1. product complex of the gas-phase ligand exchange Rh(C2H4)2(acac) + GeH4 → RhH(C2H4)2 + GeH3OC(CH3)(CHC(CH3)(O)), singlet; acac: acetylacetonate: PBE0-D3(BJ)//ωB97X-D3(BJ) (remark: not checked against measurements) enthalpy at 298 K with respect to the infinitely separated reactants 70.3 kJ/mol
2. the reactant complex of the gas-phase protolysis TaCl5 + CH3C(O)OH → Ta(CH3C(O)O)Cl4 + HCl, singlet: PW6B95-D3(BJ)//ωB97X-D3(BJ) (remark: not checked against measurements) enthalpy at 298 K with respect to the infinitely separated reactants -94.2 kJ/mol
3. product complex of the gas-phase abstraction Al(CH3CH(CH3)O)(CH3)2 + O → Al(CH3CH(CH3)O)(CH2)(CH3) + OH, triplet spin state: PW6B95-D3(BJ)//ωB97X-D3(BJ) (remark: not checked against measurements) enthalpy at 298 K with respect to the infinitely separated reactants -223.3 kJ/mol
4. pre-reaction complex of the gas-phase protolysis ZrF4 + H2O2 → Zr(OOH)F3 + HF, 2S+1 = 1: PW6B95-D3(BJ)//ωB97X-D3(BJ) (remark: not checked against measurements) enthalpy at 298 K with respect to the infinitely separated reactants -62.7 kJ/mol
5. the reactant complex of the gas-phase protolysis W(OH)2Cl3 + H2O → W(OH)3Cl2 + HCl, doublet: PW6B95-D3(BJ)//ωB97X-D3(BJ) (remark: not checked against measurements; strong spin-orbit coupling is left out) enthalpy at 298 K with respect to the infinitely separated reactants -63.8 kJ/mol
6. Ti(CH3)Cl3·(CH3)3CNH2 adduct preceding gas-phase protolysis to Ti((CH3)3CNH)(CH3)Cl2 and HCl, 2S+1 = 1: PW6B95-D3(BJ)//ωB97X-D3(BJ) (remark: not checked against measurements) enthalpy at 298 K with respect to the infinitely separated reactants -70.5 kJ/mol
7. intermediate of the gas-phase ligand exchange Rh(EtCp)(CO)2 + AlCl3 → RhCl(CO)2 + Al(EtCp)Cl2, in the singlet state, with the new bonds and those yet to be cleaved: ωB97M-V//ωB97X-D3(BJ) (remark: not checked against measurements) enthalpy at 298 K with respect to the infinitely separated reactants -31.5 kJ/mol
8. pre-reaction complex of the gas-phase protolysis In(NH2)F2 + NH3 → In(NH2)2F + HF, 2S+1 = 1: PBE0-D3(BJ)//ωB97X-D3(BJ) (remark: not checked against measurements) enthalpy at 298 K with respect to the infinitely separated reactants -112.5 kJ/mol
9. reactant complex of the gas-phase abstraction Rh(MeCp)(chd) + F → Rh(cyclo[CH2CHCHCHCHCH])(MeCp) + HF, doublet; chd: 1,3-cyclohexadiene: PBE0-D3(BJ)//ωB97X-D3(BJ) (remark: not checked against measurements) enthalpy at 298 K with respect to the infinitely separated reactants -229.8 kJ/mol
10. pre-reaction complex of the gas-phase protolysis Zr(NH2)Cl3 + NH3 → Zr(NH2)2Cl2 + HCl, 2S+1 = 1: PW6B95-D3(BJ)//ωB97X-D3(BJ) (remark: not checked against measurements) enthalpy at 298 K with respect to the infinitely separated reactants -81.6 kJ/mol
11. pre-reaction complex of the gas-phase protolysis SiCl3OH + H2O → SiCl2(OH)2 + HCl, 2S+1 = 1: ωB97M-V//ωB97X-D3(BJ) (remark: not checked against measurements) enthalpy at 298 K with respect to the infinitely separated reactants -30.2 kJ/mol
12. reactant complex of the gas-phase reaction Ru(C2H5)Cp(CO)2 + SiF(OH)(OSiH3)2 → Ru(OSiF(OSiH3)2)Cp(CO)2 + C2H6, singlet; second reactant: a molecular model of a silanol beside a fluoride; surface modeled: silica: PW6B95-D3(BJ)//ωB97X-D3(BJ) (remark: not checked against measurements) enthalpy at 298 K with respect to the infinitely separated reactants -28.4 kJ/mol
13. reactant complex of the gas-phase insertion Ti(CH3)2Cp2 + SiCl2 → Ti(SiCl2CH3)(CH3)Cp2, 2S+1 = 1: PBE0-D3(BJ)//ωB97X-D3(BJ) (remark: not checked against measurements) enthalpy at 298 K with respect to the infinitely separated reactants -50.8 kJ/mol
14. NbBr5·(CH3)3CNH2 adduct preceding gas-phase protolysis to Nb((CH3)3CNH)Br4 and HBr, 2S+1 = 1: PBE0-D3(BJ)//ωB97X-D3(BJ) (remark: not checked against measurements) enthalpy at 298 K with respect to the infinitely separated reactants -110.4 kJ/mol
15. product complex of the gas-phase ligand exchange Sc(N(CH3)2)3 + Si2H6 → ScH(N(CH3)2)2 + CH3N(CH3)SiH2SiH3, 2S+1 = 1: r2SCAN-D4//ωB97X-D3(BJ) (remark: not checked against measurements) enthalpy at 298 K with respect to the infinitely separated reactants -53.1 kJ/mol
16. initial complex of NiHCl with BH3 on the gas-phase ligand-exchange pathway to NiH2 + BH2Cl, triplet spin state: r2SCAN-D4//ωB97X-D3(BJ) (remark: not checked against measurements) enthalpy at 298 K with respect to the infinitely separated reactants -243.5 kJ/mol
17. the reactant complex of the gas-phase ligand exchange RhF6 + TiCl4 → RhClF5 + TiCl3F, quartet: ωB97M-V//ωB97X-D3(BJ) (remark: not checked against measurements) enthalpy at 298 K with respect to the infinitely separated reactants -175.5 kJ/mol
18. an intermediate of the gas-phase ligand exchange Ni(EtCp)2 + AlCl3 → Ni(EtCp)Cl + Al(EtCp)Cl2, triplet, with both the old and the new bonds: ωB97M-V//ωB97X-D3(BJ) (remark: not checked against measurements) enthalpy at 298 K with respect to the infinitely separated reactants -67.2 kJ/mol
19. reactant complex of the gas-phase abstraction Cu(Me-amd) + Cl → Cu(CH3NC(CH2)NCH3) + HCl, doublet; Me-amd: N,N'-dimethylacetamidinate: PBE0-D3(BJ)//ωB97X-D3(BJ) (remark: not checked against measurements) enthalpy at 298 K with respect to the infinitely separated reactants -339.3 kJ/mol
20. product complex of the gas-phase protolysis TaCp(CO)4 + HCl → TaCl(CO)4 + CpH, 2S+1 = 1: PW6B95-D3(BJ)//ωB97X-D3(BJ) (remark: not checked against measurements) enthalpy at 298 K with respect to the infinitely separated reactants 13.8 kJ/mol
21. the reactant complex of the gas-phase ligand exchange Hf(CH3)3I + Al(CH3)3 → Hf(CH3)4 + Al(CH3)2I, singlet: r2SCAN-D4//ωB97X-D3(BJ) (remark: not checked against measurements) enthalpy at 298 K with respect to the infinitely separated reactants -68.3 kJ/mol
22. product complex of the gas-phase protolysis Sc(acac)3 + HI → Sc(acac)2I + Hacac, singlet; Hacac: acetylacetone (enol), acac: acetylacetonate: PBE0-D3(BJ)//ωB97X-D3(BJ) (remark: not checked against measurements) enthalpy at 298 K with respect to the infinitely separated reactants -43.1 kJ/mol
23. the reactant complex of the gas-phase abstraction Rh(EtCp)(cod) + OH → Rh(cyclo[C(CH2CH2)CHCHCHCH])(cod) + H2O, doublet; cod: 1,5-cyclooctadiene: PBE0-D3(BJ)//ωB97X-D3(BJ) (remark: not checked against measurements) enthalpy at 298 K with respect to the infinitely separated reactants -61.5 kJ/mol
24. initial complex of PtF6 with SiH2Cl2 on the gas-phase ligand-exchange pathway to PtClF5 + SiH2ClF, triplet spin state: ωB97M-V//ωB97X-D3(BJ) (remark: not checked against measurements; strong spin-orbit coupling is left out) enthalpy at 298 K with respect to the infinitely separated reactants -119.9 kJ/mol